Simulation summary

With LDA, we obtain for intermetallic MoNi2Al (space group P4/mmm) a V/N of 11.8 Å3/atom.
Calculations on intermetallic CdLaY (space group Cmcm) with r²SCAN yield a heat of formation of -0.25 eV per atom.
Calculations on intermetallic Y2PdSn3 (space group Cm) with MACE-MPA-0 (machine-learned potential) yield a heat of formation of -0.70 eV per atom.
Calculations on CaYTeSe (space group Cm) with HSE06 yield a density of states within about 0.4 eV of the Fermi energy of 0.347 states/eV per atom.